First-principles data

With DFT-r2SCAN, we obtain for trigonal PdPt<sub>2</sub>NiGe<sub>2</sub> (space group P3m1) (pressure: 3 GPa) a density of states within about 0.2 eV of the Fermi level of 0.362 states/eV per atom.

Calculations on hexagonal WRuCo (space group P6<sub>3</sub>/mmc) with DFT-PBEsol yield a density of states within about 0.2 eV of the Fermi level of 0.585 states/eV per atom.

Calculations on tetragonal TaCr<sub>8</sub> (space group I4/mmm) (shear strain of +1.12% between the [100] and [001] directions) with v2-sregTM yield a density of states within about 0.2 eV of the Fermi level of 0.593 states/eV per atom.

Calculations on orthorhombic Zr<sub>3</sub>PbC (space group Cmcm) (ε<sub>biax</sub> = -0.8% in the (010) plane) with DFT-PBEsol yield a density of states within about 0.2 eV of the Fermi level of 0.482 states/eV per atom, an energy relative to the unstrained cell of 1.482 meV/atom and a mean in-plane stress, positive in tension of -1.441 GPa.

Calculations on triclinic Nb<sub>2</sub>Ga<sub>3</sub> (space group P-1) with DFT-r2SCAN yield a density of states within about 0.2 eV of the Fermi level of 0.372 states/eV per atom.

Calculations on Ir3Ni5 (space group Cmmm) with DFT-r2SCAN yield a density of states within about 0.2 eV of the Fermi level of 1.320 states/eV per atom.

Calculations on Sn7Si (space group Cm) with r2SCAN-L yield a density of states within about 0.2 eV of the Fermi level of 0.046 states/eV per atom.

With OFR2, we obtain for monoclinic Sr<sub>5</sub>LaN<sub>4</sub> (space group C2/m) (ε<sub>biax</sub> = +1% in the (100) plane, all other strains zero) (remark: doubtful: the average over energy may be far from the value at the Fermi level itself, and can even change the other way) a density of states within about 0.2 eV of the Fermi level of 0.322 states/eV per atom.

Calculations on Pt5PbP (space group P4/mmm) (-1.2% biaxial strain in the (110) plane) with SG4 yield a density of states within about 0.2 eV of the Fermi level of 0.371 states/eV per atom, an energy relative to the unstrained cell of 5.905 meV/atom and a mean in-plane stress, positive in tension of -4.917 GPa.

With DFT-HSE06, we obtain for trigonal Ge<sub>3</sub>Si<sub>2</sub>C (space group P3m1) a density of states within about 0.2 eV of the Fermi level of 0.061 states/eV per atom.

With rMS-RPBEl, we obtain for HfZrZn2Ga4 (space group I4/mmm) (+1% biaxial strain in the (110) plane) a density of states within about 0.2 eV of the Fermi level of 0.268 states/eV per atom.

With DFT-PBEsol, we obtain for trigonal TiWN<sub>2</sub> (space group P3m1) (uniaxial strain ∥ [1-100]: +1.6%, transverse dimensions constant) a density of states within about 0.2 eV of the Fermi level of 0.620 states/eV per atom, an energy relative to the unstrained cell of 2.588 meV/atom and a uniaxial stress, positive in tension of 4.609 GPa.

Calculations on trigonal Ti<sub>2</sub>TaV<sub>3</sub>C<sub>4</sub> (space group P-3m1) with DFT-PBEsol yield a density of states within about 0.2 eV of the Fermi level of 0.534 states/eV per atom, a spin polarisation near the Fermi level of 6.51 % and a largest spin moment on one atom of 0.518 μB.

Calculations on CaAu2Sn7 (space group I4/mmm) with DFT-HSE06 yield a density of states within about 0.2 eV of the Fermi level of 0.414 states/eV per atom.

With DFT-r2SCAN, we obtain for rhombohedral MgLa<sub>2</sub>NbO<sub>6</sub> (space group R-3) (remark: doubtful: a missing or small moment may come from starting with too little spin, or none) a density of states within about 0.2 eV of the Fermi level of 0.444 states/eV per atom.

With rev-vdW-DF2, we obtain for WV2C (space group Cmcm) a density of states within about 0.2 eV of the Fermi level of 0.502 states/eV per atom.

With rev-vdW-DF2, we obtain for monoclinic SnTaSe<sub>4</sub> (space group C2/m) a density of states within about 0.2 eV of the Fermi level of 0.387 states/eV per atom.

Calculations on NbO-type molybdenum mononitride with MS2 yield a density of states within about 0.2 eV of the Fermi level of 0.376 states/eV per atom and an energy relative to the P63/mmc structure of 76.02 meV/atom.

Calculations on orthorhombic LaZnGa (space group Imma) with HISS+SOC yield a density of states within about 0.2 eV of the Fermi level of 0.379 states/eV per atom.

With WC, we obtain for trigonal CoPdSn<sub>2</sub> (space group P-3m1) a density of states within about 0.2 eV of the Fermi level of 0.579 states/eV per atom and a mean Fermi velocity of 6.153 10⁵ m/s.

With HSEsol, we obtain for tetragonal FePtCu<sub>2</sub> (space group I-4m2) a density of states within about 0.2 eV of the Fermi level of 0.216 states/eV per atom, a spin polarisation near the Fermi level of -10.48 % and a largest spin moment on one atom of 3.494 μB.

Calculations on HfNi2Ru4Zn (space group Amm2) (-0.75% biaxial strain in the (001) plane) with DFT-PBEsol yield a density of states within about 0.2 eV of the Fermi level of 0.918 states/eV per atom, an energy relative to the unstrained cell of 1.631 meV/atom and a mean in-plane stress, positive in tension of -2.629 GPa.

Calculations on Pt2Cd2SeTe3 (space group I4/mmm) with DFT-HSE06 yield a density of states within about 0.2 eV of the Fermi level of 0.295 states/eV per atom.

With PBEsol+SOC, we obtain for tetragonal Hf<sub>2</sub>Co<sub>2</sub>Cu (space group P4/mbm) (fixed Hf<sub>2</sub>Co<sub>2</sub>Au cell) a density of states within about 0.2 eV of the Fermi level of 0.925 states/eV per atom.